crystal	symmetry	system	method	remark	result
Cs5As3O10	C2/c	-	r²SCAN+rVV10	-	modulus of rigidity 11 GPa; modulus of elasticity in tension 29 GPa
Zn₂As₂O₇ (zinc pyroarsenate)	C2/c	-	r²SCAN, Reuss's bound at 300 K	-	BR (300 K, r2SCAN) 81.4 GPa
zinc zirconium tin oxide (ZnZrSn₅O₁₃)	C2/m	(10-1) facet	DFT-r2SCAN	-	γ_surf 1.06 J/m²
cobalt aluminum silicide (Co₂AlSi₃)	Pn-3m	(110) facet, spin polarisation off	DFT-r2SCAN	-	γ_surf 1.88 J/m²
Al₄Si₃O₁₂	P-1	-	DFT-r2SCAN	-	ρ_calc 3.66 g cm⁻³; energy relative to competing phases 48 meV atom⁻¹; cohesion energy 6.42 eV per atom
lutetium zinc selenide (Lu₂ZnSe₄)	Pnma	-	r²SCAN+rVV10	-	magnetic moment per atom 0.00 μB per atom
Ni₃Au₆In₁₇Ga intermetallic	P31m	-	DFT-r2SCAN	-	ρ_calc 9.48 g cm⁻³; energy relative to competing phases 18 meV atom⁻¹; cohesion energy 3.15 eV per atom; total DOS at the Fermi energy 0.34 per eV per atom
AgGa2O3(OH)	Pmn21	-	DFT-HSE06	-	computed direct gap Eg^dir 2.98 eV; computed electronic band gap Eg with SOC included 2.85 eV
palladium vanadium molybdenum nitride (Pd₄VMo₇N₆)	P-6m2	(0001) facet	DFT-r2SCAN	on the first side of (0001), with the saddle 0.30 eV below the gas	DFT-r2SCAN reaction barrier for H₂S dissociation starting from the free molecule and clean surface 0.00 eV
KCa13Sb7	P4/nmm	-	r²SCAN+rVV10	-	maximum magnetic moment on an individual atom 0.10 μ_B; μ0M 0.00 T; magnetic energy difference ΔE = E_other − EFM (lowest-energy other order) 17 meV per magnetic atom
CuAc₂CsTeSe₃	Cmcm	-	r²SCAN+rVV10	-	bulk modulus K 37 GPa
BaTi4N4	Cmmm	-	DFT-r2SCAN	-	ρ_calc 4.54 g cm⁻³; cohesion energy 5.90 eV per atom; total DOS at the Fermi energy 0.602 per eV per atom
Cs6Pb5GaBr18	P-1	(010) surface	r²SCAN+rVV10	-	γ_surf 0.22 J/m²
rubidium silver telluride (RbAg₂Te₂)	P2₁/m	-	r²SCAN+rVV10	-	magnetic moment per atom 0.00 μB per atom
LaBa₂BO₅	I4/mcm	-	r²SCAN+U ΔSCF, scaled to measurement	in a strongly distorted host	estimated E_abs (Ce³⁺, lowest 4f→5d) 2.90 eV
lanthanum silver oxide (LaAg₃O₆)	P2₁/m	-	DFT-r2SCAN	-	bulk modulus K 91 GPa
potassium thallium chloride (KTl₃Cl₄)	Im-3m	(211) facet	r²SCAN+rVV10	-	γ_surf 0.31 J/m²
potassium scandium bromide (K₃ScBr₆)	P2₁/c	-	r²SCAN+rVV10	-	bulk modulus K 17 GPa
TlBO₂ (thallium metaborate)	P4₁	-	r²SCAN+rVV10	-	bulk modulus K 27 GPa
aluminum vanadium nitride (Al₃₅VN₃₆)	P3m1	-	DFT-r2SCAN	-	bulk modulus K 209 GPa
Sr₇EuAg₈As₈O₃₂	Cm	-	DFT-HSE06	-	computed E_gap 0.08 eV
Ca2Hf9P12	C2/m	-	DFT-r2SCAN	-	volume per atom 20.0 Å³/atom
Sc₆Ni₅ intermetallic	Immm	(100) facet, spin polarisation off	DFT-r2SCAN	-	γ_surf 1.42 J/m²
AlSiS₃	R-3	-	r²SCAN+rVV10	-	modulus of rigidity 27 GPa; modulus of elasticity in tension 68 GPa